r²SCAN shifted to the HSE06 gap gives ordered Mg0.5Cd0.5S [I-42d] a n_o(589 nm) of 2.21 and a refractive index along the c axis at 589 nm of 2.20. r²SCAN shifted to the HSE06 gap gives EuLi2GeO2S2 [C2] a refractive index for 589 nm light polarised at an angle of 10° to the a-axis of 2.05, a refractive index along the b axis at 589 nm of 2.11 and an index of refraction at 589 nm almost perpendicular to the ab-plane of 2.13. r²SCAN shifted to the HSE06 gap predicts that Ti3MgLa2Sr2O12 [P21/c] has a RI at 589 nm (13° from the c axis) of 2.23, a refractive index along the b axis at 589 nm of 2.26 and a refractive index for 589 nm light polarised at an angle of 13° to the a-axis of 2.29. r²SCAN+U shifted to the HSE06 gap predicts that Mn2MgNa2O6 [R-3] has a n_o(589 nm) of 2.24 and a refractive index along the c axis at 589 nm of 1.98. r²SCAN+rVV10 shifted to the HSE06 gap gives Ac2LaCs3Te6 [C2/m] a n(589 nm, E ⊥ ab) of 2.45, a refractive index along the b axis at 589 nm of 2.61 and a refractive index at 589 nm for light polarized along a of 2.61. r²SCAN shifted to the HSE06 gap gives Pb3TeO4I2 [Amm2] a refractive index at 589 nm for light polarized along a of 2.65, a refractive index along the b axis at 589 nm of 2.64 and a refractive index along the c axis at 589 nm of 2.49. r²SCAN+rVV10 shifted to the HSE06 gap gives CuRbCl3 [C2/c] a RI at 589 nm (45° from the c axis) of 1.81, a 589 nm refractive index along an indicatrix axis inclined at 8° to b of 1.92 and a refractive index for 589 nm light polarised at an angle of 44° to the a-axis of 2.02. r²SCAN+rVV10 shifted to the HSE06 gap predicts that TaCsI6 [C2/c] has a refractive index for 589 nm light polarised at an angle of 39° to the a-axis of 3.52, a RI at 589 nm (28° from the c axis) of 3.62 and a refractive index along the b axis at 589 nm of 3.66. r²SCAN+rVV10 shifted to the HSE06 gap gives LiPaCl5 [C2/c] a refractive index for 589 nm light polarised at an angle of 55° to the a-axis of 1.66, a refractive index along the b axis at 589 nm of 1.70 and a RI at 589 nm (26° from the c axis) of 1.70. r²SCAN shifted to the HSE06 gap predicts that Ta2YK3O8 [P-3m1] has a n_o(589 nm) of 1.75 and a refractive index along the c axis at 589 nm of 1.82. r²SCAN+rVV10 shifted to the HSE06 gap gives AmKRb2Cl6 [R-3m] a n_o(589 nm) of 1.56 and a refractive index along the c axis at 589 nm of 1.55. r²SCAN+rVV10 shifted to the HSE06 gap predicts that HfSeS [C2/m] has a refractive index at 589 nm normal to the bc plane of 2.87, a refractive index along the b axis at 589 nm of 3.68 and a refractive index along the c axis at 589 nm of 3.71. r²SCAN shifted to the HSE06 gap predicts that Nb4CaO11 [P6322] has a n_o(589 nm) of 2.28 and a refractive index along the c axis at 589 nm of 2.37. r²SCAN shifted to the HSE06 gap predicts that BaGa12O19 [P63mc] has a n_o(589 nm) of 1.94 and a refractive index along the c axis at 589 nm of 1.92. r²SCAN+rVV10 shifted to the HSE06 gap gives ThSrK2Se4 [P2/m] a RI at 589 nm (37° from the c axis) of 2.23, a refractive index along the b axis at 589 nm of 2.37 and a refractive index for 589 nm light polarised at an angle of 19° to the a-axis of 2.39. r²SCAN+rVV10 shifted to the HSE06 gap predicts that C5H10N2S5 [P-1] has a refractive index at 589 nm nearly normal to the ac plane of 1.73, a refractive index for 589 nm light polarised at an angle of 8° to the a-axis of 1.99 and a RI at 589 nm (4° from the c axis) of 2.27. r²SCAN+rVV10 shifted to the HSE06 gap gives NbSrRbS4 [P21/m] an index of refraction at 589 nm almost perpendicular to the ab-plane of 2.28, a refractive index along the b axis at 589 nm of 2.34 and a refractive index for 589 nm light polarised at an angle of 3° to the a-axis of 2.37. r²SCAN+rVV10 shifted to the HSE06 gap gives Ta3SBr7 [Cm] a refractive index for 589 nm light polarised at an angle of 19° to the a-axis of 2.08, a refractive index along the b axis at 589 nm of 2.19 and a RI at 589 nm (25° from the c axis) of 2.36. r²SCAN+rVV10 shifted to the HSE06 gap gives Tl5NaCl6 [C2/m] an index of refraction at 589 nm almost perpendicular to the ab-plane of 2.13, a refractive index along the b axis at 589 nm of 2.14 and a refractive index for 589 nm light polarised at an angle of 4° to the a-axis of 2.14. r²SCAN shifted to the HSE06 gap predicts that ZrPdF6 [P-31c] has a n_o(589 nm) of 1.59 and a refractive index along the c axis at 589 nm of 1.62. r²SCAN shifted to the HSE06 gap gives In2F3 [P-1] a 589 nm refractive index along an indicatrix axis inclined at 40° to b of 1.71, a refractive index for 589 nm light polarised at an angle of 32° to the a-axis of 1.69 and a RI at 589 nm (27° from the c axis) of 1.91. r²SCAN+U+rVV10 shifted to the HSE06 gap gives TiMgCsI6 [C2] a RI at 589 nm (20° from the c axis) of 2.00, a refractive index for 589 nm light polarised at an angle of 21° to the a-axis of 2.05 and a refractive index along the b axis at 589 nm of 2.07. r²SCAN shifted to the HSE06 gap+SOC gives Te2Se [P63mc] a n_o(589 nm) of 5.56 and a refractive index along the c axis at 589 nm of 6.72. r²SCAN shifted to the HSE06 gap+SOC predicts that BiSeBr [P63mc] has a n_o(589 nm) of 3.76 and a refractive index along the c axis at 589 nm of 3.25. r²SCAN+rVV10 shifted to the HSE06 gap gives C8H3NOS2 [P21/c] a refractive index for 589 nm light polarised at an angle of 25° to the a-axis of 1.59, a RI at 589 nm (22° from the c axis) of 2.23 and a refractive index along the b axis at 589 nm of 2.24. r²SCAN+rVV10 shifted to the HSE06 gap predicts that Fr2PoBr2Cl4 [I4/mmm] has a n_o(589 nm) of 2.03 and a refractive index along the c axis at 589 nm of 2.19. r²SCAN+rVV10 shifted to the HSE06 gap predicts that AgMgBr3 [P-31m] has a n_o(589 nm) of 2.02 and a refractive index along the c axis at 589 nm of 1.95. r²SCAN shifted to the HSE06 gap gives CaSbF5 [C2/c] a refractive index along the b axis at 589 nm of 1.49, a refractive index at 589 nm for light polarized along a of 1.54 and a n(589 nm, E ⊥ ab) of 1.55. r²SCAN shifted to the HSE06 gap gives AgZn2WO6 [C2/m] a refractive index at 589 nm nearly normal to the ac plane of 1.77, a RI at 589 nm (43° from the c axis) of 1.77 and a refractive index for 589 nm light polarised at an angle of 14° to the a-axis of 2.52. r²SCAN shifted to the HSE06 gap gives RbAlSe2O7 [R-3m] a n_o(589 nm) of 1.72 and a refractive index along the c axis at 589 nm of 1.64. r²SCAN shifted to the HSE06 gap+SOC predicts that BeTlKBr4 [P21/m] has a refractive index (589 nm, nearly ⊥ bc plane) of 1.93, a refractive index along the b axis at 589 nm of 1.96 and a RI at 589 nm (5° from the c axis) of 1.97. r²SCAN shifted to the HSE06 gap+SOC predicts that UBa2Li2O6 [R-3m] has a n_o(589 nm) of 1.91 and a refractive index along the c axis at 589 nm of 1.99.